Simulation summary

pristine Cu(111), Al atom (in C3H11AlN; bonded to 2 H and N, and to 3 Cu of the surface) of reacted AlH3(NMe3) (split into C3H11AlN (on Cu) and H (on Cu)), coverage 1.14 per nm² | r²SCAN+rVV10 (remark: other products may be lower) | shortest bond length Al-H 1.60 Å | longest bond length Al-H 1.77 Å | bond length Al-N 2.07 Å | shortest bond length Al-Cu (to the surface) 2.44 Å | longest bond length Al-Cu (to the surface) 2.53 Å | height above the adsorbate-free surface's top heavy atom 2.1 Å